PBEsol on HSE06 geometries gives Ta on Hf's site next to interstitial H in HfO2 [Pca21] (charge -1, spin 1/2, about C1 symmetry, nucleus: Hf with 7 O at 2.04 to 2.25 Å, 3.4 Å from the atom with the most spin) (remark: hardly checked against measurements for such a metal; the electron may be partly the host's own; the isotropic part lacks core polarization) an isotropic ¹⁷⁷Hf hyperfine coupling a of 21.0 MHz and an axial ¹⁷⁷Hf hyperfine coupling b (A∥ = a + 2b) of -0.56 MHz.